Computed values

r²SCAN+rVV10 run on orthorhombic SrZrO3 (010)/CsPbCl3 (100) stack finished: work of separation = 1.12 J/m², shortest distance across = 2.43 Å, interface dipole = -0.674 eV
r²SCAN+rVV10 run on I4/mmm WSi2(001) on Fm-3m MgO(100), fit 2 finished: shortest distance across = 1.71 Å, interface dipole = 1.47 eV
r2SCAN meta-GGA run on Sc2Mg2Pt [I4/mmm] finished: formation energy = -0.56 eV per atom
r²SCAN+rVV10 run on In (101)/MgTe (10-10) stack (remark: this method failed a lab check: work of separation) finished: work of separation = 0.468 J/m²
r²SCAN+rVV10 with HSE06 band edges run on hexagonal CdSe (11-20) grown on Ca2Si (001) finished: valence offset (film less substrate) = -1.87 eV, conduction offset (film less substrate) = -1.09 eV
DFT (PBEsol) run on Hf3Nb2Al3N [P63/mcm] finished: magnetic moment = 0.00 μB per atom
r²SCAN+rVV10 run on Fm-3m CaSe(100) on Fm-3m PbS(100), fit 2 finished: work of separation = 0.421 J/m², shortest distance across = 3.06 Å, interface dipole = -0.197 eV
HSE06 + spin-orbit coupling run on In0.5Ga0.5As0.9375Sb0.0625/InAs on InP(001) finished: electron barrier from the first layer into the second = -0.186 eV, hole barrier from the first layer into the second = -0.0577 eV, calculated first layer's gap = 0.562 eV, calculated second layer's gap = 0.319 eV
HSE06 + spin-orbit coupling run on GaN/Ga0.25Al0.75N heterojunction, strained to GaN (0001) finished: electron barrier from the first layer into the second = 0.895 eV, calculated first layer's gap = 3.22 eV, calculated second layer's gap = 4.54 eV
r²SCAN+rVV10 with HSE06 band edges run on P-1 In4Sn3O12(001) on P63/m LaBr3(10-10) finished: valence offset (film less substrate) = -1.40 eV, conduction offset (film less substrate) = -3.03 eV
r²SCAN+rVV10 run on W (110)/MgTiO3 (10−14) interface finished: spacing = 1.38 Å
r²SCAN+rVV10 with HSE06 band edges run on Pm-3m BaNbO3(100) on Fm-3m MgO(100) (remark: this method failed a lab check: a barrier's change between two metals on one substrate) finished: electron barrier = 2.69 eV, hole barrier = 4.00 eV